Within DFT (PBE), CaSrTi2O6 in Pmm2 is found to have a conduction-band effective mass of 0.67 m_0.
Within vdW-DF, MgTaO3 in Pm-3m is found to have a wavenumber of the lowest-lying optical phonon at the Brillouin zone centre (negative if imaginary) of -162.3 cm⁻¹.
Ga2InP3 in I-4m2, no. 119 (under uniaxial strain of -3.6% in the [100] direction) was studied in r2SCAN meta-GGA (remark: without LO-TO splitting), where its top zone-centre optical mode equals 375 cm⁻¹.
Within PBE+U, MnPtLi2F7 in Imma, no. 74 is found to have a highest spin magnetic moment among all atomic sites of 4.660 μ_B.